formula, symmetry, system, method, result
MgCu2O3, Pmmn, -, PBEsol+DMFT, largest long-lived d-shell local moment in the paramagnetic state 0.852 μB; highest instantaneous on-site magnetic moment of the d electrons 0.936 μB
MoTlOCl4, "C2, no. 5", "2D form, number of layers: 1", PBEsol+DMFT, largest long-lived d-shell local moment in the paramagnetic state 0.895 μB; highest instantaneous on-site magnetic moment of the d electrons 1.715 μB
TiAu2, "I4/mmm, no. 139", "Sn on the Ti site, x_Sn = 11.1%", PBEsol+DMFT, largest long-lived d-shell local moment in the paramagnetic state 0.483 μB; highest instantaneous on-site magnetic moment of the d electrons 1.690 μB
Rb2KPdF6, I4/m, "neutral Rb vacancy, 30-atom cell", PBEsol+DMFT, largest long-lived d-shell local moment in the paramagnetic state 1.705 μB; highest instantaneous on-site magnetic moment of the d electrons 1.775 μB
MnGaSn, "I4/mmm, no. 139", "(001) surface plane, t_film = 12.2 Å", PBEsol+DMFT, largest long-lived d-shell local moment in the paramagnetic state 2.621 μB; highest instantaneous on-site magnetic moment of the d electrons 3.030 μB
SrNi3Si2, "P63/mmc, no. 194", "neutral Ni on the Si site, simulation box of 36 atoms", PBEsol+DMFT, largest long-lived d-shell local moment in the paramagnetic state 0.155 μB; highest instantaneous on-site magnetic moment of the d electrons 1.012 μB
Cu3Au-type MnPt3, -, -, PBEsol+DMFT, largest long-lived d-shell local moment in the paramagnetic state 3.902 μB; highest instantaneous on-site magnetic moment of the d electrons 4.017 μB
FeRhS4, "P21/c, no. 14", "(010) surface plane, t_film = 8.2 Å", PBEsol+DMFT, largest long-lived d-shell local moment in the paramagnetic state 0.397 μB; highest instantaneous on-site magnetic moment of the d electrons 1.574 μB; mass enhancement m*/m 1.548
VMo2NbSe8, "P-6m2, no. 187", "Cl on the Se site (site 4 of 4), 1 of 24 replaced", PBEsol+DMFT, largest long-lived d-shell local moment in the paramagnetic state 0.635 μB; highest instantaneous on-site magnetic moment of the d electrons 1.897 μB
ordered Zr0.4Ti0.6O, "C2/m, no. 12", -, PBEsol+DMFT, largest long-lived d-shell local moment in the paramagnetic state 0.179 μB; highest instantaneous on-site magnetic moment of the d electrons 1.502 μB; mass enhancement m*/m 1.232
VSn3S4Se4, "P2/m, no. 10", -, PBEsol+DMFT, largest long-lived d-shell local moment in the paramagnetic state 0.887 μB; highest instantaneous on-site magnetic moment of the d electrons 1.930 μB
Rb2NbCl4Br2, "I4/mmm, no. 139", -, PBEsol+DMFT, largest long-lived d-shell local moment in the paramagnetic state 0.923 μB; highest instantaneous on-site magnetic moment of the d electrons 1.619 μB